zinc-blende Ge$_{0.5}$Si$_{0.5}$, Li in an interstitial position ($\mathrm{Li_{i}}$) by r2SCAN with HSE06 band edges (remark: a lower state may be missing) -> max. stable charge state q 1 e, lowest stable defect charge state 0.00 e
2H-moly disulfide, Cl substituting for S ($\mathrm{Cl_{S}}$) by DD-RSH-CAM (remark: this method missed its lab check) -> max. stable charge state q 1 e
rhombohedral aluminium trifluoride, Ge substituting for Al ($\mathrm{Ge_{Al}}$) by hybrid DFT (HSE06) (remark: this method missed its lab check) -> max. stable charge state q 1 e, lowest stable defect charge state -1 e
romarchite (tin(II) oxide), Sb substituting for Sn ($\mathrm{Sb_{Sn}}$) by hybrid DFT (HSE06) (remark: a further charge may be stable; this method missed its lab check) -> max. stable charge state q 1 e, lowest stable defect charge state 0.00 e